First-principles data

Within r2SCAN+rVV10, ScCuSrTeSe2 (Cmcm, #63) is found to have an electron DOS effective mass of 1.1 m0, a 300 K effective density of conduction-band states N_C of 2.9e+19 cm^-3, a gap to the next-higher conduction band of 0.10 eV, an effective mass of holes of 0.44 m0, a hole density-of-states effective mass of 0.81 m0 and an effective density of states at the valence band edge at 300 K of 1.8e+19 cm^-3.

Cs2Zn2S3 (C2/m) was studied in r2SCAN+rVV10, where its electron DOS effective mass equals 0.31 m0, its 300 K effective density of conduction-band states N_C equals 4.4e+18 cm^-3, its gap to the next-higher conduction band equals 0.73 eV, its effective mass of holes equals 1.6 m0, its hole density-of-states effective mass equals 3.6 m0 and its effective density of states at the valence band edge at 300 K equals 1.7e+20 cm^-3.

Within r2SCAN+rVV10, ScTl3Sb2S6 (C2/m, #12) is found to have an electron DOS effective mass of 0.52 m0, a 300 K effective density of conduction-band states N_C of 9.4e+18 cm^-3, a gap to the next-higher conduction band of 1.02 eV, an effective mass of holes of 0.48 m0, a hole density-of-states effective mass of 1.8 m0 and an effective density of states at the valence band edge at 300 K of 6.1e+19 cm^-3.

InBe2KF8 (C2/m, #12) was studied in r2SCAN, where its electron DOS effective mass equals 0.96 m0, its 300 K effective density of conduction-band states N_C equals 2.4e+19 cm^-3, its gap to the next-higher conduction band equals 2.95 eV, its effective mass of holes equals 13 m0, its hole density-of-states effective mass equals 15 m0 and its effective density of states at the valence band edge at 300 K equals 1.4e+21 cm^-3.

NaNpVCl6 (P-31c) was studied in r2SCAN+U+rVV10, where its electron DOS effective mass equals 20 m0, its 300 K effective density of conduction-band states N_C equals 2.3e+21 cm^-3, its energy difference from the first conduction band to the next with the same spin equals 0.00 eV, its hole density-of-states effective mass equals 25 m0, its effective density of states at the valence band edge at 300 K equals 3.1e+21 cm^-3 and its separation of the two highest valence bands in the VBM spin channel equals 0.00 eV.

Within r2SCAN, IrCoV2Ge2 (Pm, #6) is found to have an electron DOS effective mass of 1.0 m0, a 300 K effective density of conduction-band states N_C of 2.6e+19 cm^-3, a gap to the next-higher conduction band of 0.00 eV, an effective mass of holes of 1.8 m0, a hole density-of-states effective mass of 3.0 m0 and an effective density of states at the valence band edge at 300 K of 1.3e+20 cm^-3.

TiMnSr4O8 (Cmmm, #65) was studied in r2SCAN+U, where its electron DOS effective mass equals 1.9 m0, its 300 K effective density of conduction-band states N_C equals 6.5e+19 cm^-3, its energy difference from the first conduction band to the next with the same spin equals 0.43 eV, its effective mass of holes equals 2.0 m0, its hole density-of-states effective mass equals 4.1 m0 and its effective density of states at the valence band edge at 300 K equals 2.1e+20 cm^-3.

Within r2SCAN, CuS2O7 (P-1) is found to have an electron DOS effective mass of 21 m0, a 300 K effective density of conduction-band states N_C of 2.4e+21 cm^-3, an energy difference from the first conduction band to the next with the same spin of 0.03 eV, an effective mass of holes of 29 m0, a hole density-of-states effective mass of 12 m0 and an effective density of states at the valence band edge at 300 K of 1.1e+21 cm^-3.

VRuCl6 (P31m, #157) was studied in r2SCAN+U+rVV10, where its electron DOS effective mass equals 3.2 m0, its 300 K effective density of conduction-band states N_C equals 1.4e+20 cm^-3, its energy difference from the first conduction band to the next with the same spin equals 0.30 eV, its energy separation to the opposite-spin conduction band minimum equals 1.50 eV, its effective mass of holes equals 3.2 m0 and its hole density-of-states effective mass equals 3.7 m0.

Within r2SCAN, AcGeSbO6 (P-31c, #163) is found to have an electron DOS effective mass of 0.40 m0, a 300 K effective density of conduction-band states N_C of 6.4e+18 cm^-3, a gap to the next-higher conduction band of 0.97 eV, an effective mass of holes of 2.7 m0, a hole density-of-states effective mass of 10 m0 and an effective density of states at the valence band edge at 300 K of 8.4e+20 cm^-3.

Ba4PCl5 (Immm, #71) was studied in r2SCAN+rVV10, where its electron DOS effective mass equals 1.2 m0, its 300 K effective density of conduction-band states N_C equals 3.2e+19 cm^-3, its gap to the next-higher conduction band equals 0.79 eV, its effective mass of holes equals 4.4 m0, its hole density-of-states effective mass equals 6.8 m0 and its effective density of states at the valence band edge at 300 K equals 4.5e+20 cm^-3.

WCaSr2N4 (Pmn2_1, #31) was studied in r2SCAN, where its electron DOS effective mass equals 2.1 m0, its 300 K effective density of conduction-band states N_C equals 7.6e+19 cm^-3, its gap to the next-higher conduction band equals 0.16 eV, its effective mass of holes equals 1.8 m0, its hole density-of-states effective mass equals 1.9 m0 and its effective density of states at the valence band edge at 300 K equals 6.4e+19 cm^-3.

Within r2SCAN, LiBrO4·H2O (C2/c, #15) is found to have an electron DOS effective mass of 0.88 m0, a 300 K effective density of conduction-band states N_C of 2.1e+19 cm^-3, a gap to the next-higher conduction band of 0.48 eV, an effective mass of holes of 8.3 m0, a hole density-of-states effective mass of 16 m0 and an effective density of states at the valence band edge at 300 K of 1.7e+21 cm^-3.

NpCdSr2O6 (P2_1/c, #14) was studied in r2SCAN, where its electron DOS effective mass equals 7.3 m0, its 300 K effective density of conduction-band states N_C equals 4.9e+20 cm^-3, its energy difference from the first conduction band to the next with the same spin equals 0.01 eV, its hole density-of-states effective mass equals 37 m0, its effective density of states at the valence band edge at 300 K equals 5.7e+21 cm^-3 and its separation of the two highest valence bands in the VBM spin channel equals 0.39 eV.

Within r2SCAN, PuClF (P-6m2) is found to have an electron DOS effective mass of 7.9 m0, a 300 K effective density of conduction-band states N_C of 5.5e+20 cm^-3, an energy difference from the first conduction band to the next with the same spin of 0.00 eV, an effective mass of holes of 24 m0, a hole density-of-states effective mass of 31 m0 and an effective density of states at the valence band edge at 300 K of 4.3e+21 cm^-3.

In2CdCl4 (Pbam, #55) was studied in r2SCAN+rVV10, where its electron DOS effective mass equals 0.86 m0, its 300 K effective density of conduction-band states N_C equals 2e+19 cm^-3, its gap to the next-higher conduction band equals 0.04 eV, its effective mass of holes equals 0.42 m0, its hole density-of-states effective mass equals 0.42 m0 and its effective density of states at the valence band edge at 300 K equals 6.8e+18 cm^-3.